When Cl interstitial migration in ZrN (Fm-3m, no. 225) (at rest Cl takes a site of N and pushes that atom out, at the highest saddle for diffusion in three dimensions, Cl next to 4 Zr and 4 N, host N displaced off the lattice sites) is calculated with r²SCAN, the lower Cl vibrational frequency ħω normal to the jump path in a rigid host lattice is 60 meV and the energy ħω of the higher of the two Cl modes transverse to the diffusion path (frozen lattice) is 60 meV. When an antipolar o-ZrO2 (100) film (Pbca, freestanding, 12 cation layers thick) (indexed on a 10.1 × 5.3 × 5.1 Å cell, bare) is calculated with r2SCAN+rVV10 (remark: not checked against measurements), the ECN of cation layer 1 from each surface, averaged over the two sides is 5.4, the ECN of cation layer 2 from each surface, averaged over the two sides is 6.8, the ECN of cation layer 3 from each surface, averaged over the two sides is 6.9, the ECN of cation layer 4 from each surface, averaged over the two sides is 6.8, the ECN of cation layer 5 from each surface, averaged over the two sides is 6.8 and the ECN of cation layer 6 from each surface, averaged over the two sides is 6.8. When the gas-phase reaction WCl4 + SiH4 → WHCl3 + SiH3Cl is calculated with ωB97M(2)//PBE0-D3(BJ) (remark: not checked against measurements; oxidative addition wasn't searched), the one-step activation enthalpy at 298 K relative to the separated reactants is 76.3 kJ/mol. We ran r2SCAN+rVV10 on the reaction OH* + SiMe3(NHSiMe3) → hmds* + H2O (SiMe3(NHSiMe3) = hexamethyldisilazane) on non-crystalline HfO2 with 6.7 surface OH groups per square nanometer (1.19 nm² cell) (remark: this method missed its lab check on barriers; one patch of a glass that a learned potential made) and found that its activation barrier from the adsorbed state is 1.09 eV and its apparent activation energy relative to the separated reactants is -0.02 eV. When gaseous Ti(OiPr)2⁻ (doublet, anion of: diisopropoxotitanium) is calculated with PBE0-D3(BJ)//ωB97X-D3(BJ), the electronic energy difference E(quartet) − E(doublet) is 0.37 eV. We ran PBEsol on off-center N on W's site in W (Im-3m) (remark: not checked against measurements) and found that its formation energy relative to the most stable N site is 0.93 eV. When the gas-phase dissociative ionization e⁻ + WF5(OtBu) → WF5⁺ + OtBu + 2 e⁻ is calculated with B2GP-PLYP-D3(BJ)//ωB97X-D3(BJ) (remark: not checked against measurements), the thermochemical onset at 0 K is 13.36 eV. When the recoil ejection of Al from the surface of bare Al(111) (kick 25° from the outward normal at a random open azimuth to the Al atom, which has 9 Al-Al bonds to the surface and is outermost, 0.83 nm² cell at 0 K, one trajectory after a recoil of 5.38 eV) is calculated with r2SCAN molecular dynamics, the restoring force on Al at 75.45 fs is 1.05 eV/Å, the restoring force on Al at 92.78 fs is 0.89 eV/Å, the restoring force on Al at 115.39 fs is 0.47 eV/Å and the restoring force on Al at 140.2 fs is 0.27 eV/Å. When Cl_O in amorphous In-Zn oxide (In:Zn = 1:1) (at an O site originally bonded to In at 2.08 Å, In at 2.12 Å, In at 2.15 Å) is calculated with HSE06 (relaxed in HSE06) (remark: a learned potential made the glass; not checked against measurements; one site in one model; may include the glass's own relaxation; includes a lasting rearrangement of the glass), the transition level (+/-) below Ec is -0.53 eV. When MoCl4* → MoCl3* + Cl* on Mo(110) precovered with 10.7 H/nm² (1.12 nm² cell) is calculated with rev-vdW-DF2 (remark: this method missed its lab check on clean surfaces' barriers), the TS energy vs. gas-phase reactant is -4.20 eV and the ETS(covered) − ETS(clean), both relative to the gas phase is 1.38 eV. We ran harmonic transition-state theory on r2SCAN+rVV10//rev-vdW-DF2 on the reaction CCHCHO* → CCHCO* + H* on Ir(111) (remark: the same calculation in rev-vdW-DF2 missed its lab check on barriers) and found that its log10 k_fwd (s⁻¹) at 200 °C is 7.5, its log10 k_fwd (s⁻¹) at 300 °C is 8.5, its log10 k_fwd (s⁻¹) at 400 °C is 9.3 and its base-10 logarithm of the per-site reverse rate constant in s⁻¹ at 300 °C and unit coverages is 6.3. When H at an interstitial site in amorphous In-Ga-Zn oxide (In:Ga:Zn = 4:2:3 at. ratio) (24 sampled sites that can trap electrons, Fermi level at the conduction band minimum) is calculated with HSE06 (remark: a learned potential made the glass), the fraction of sites with stable charge state +1 is 100 %.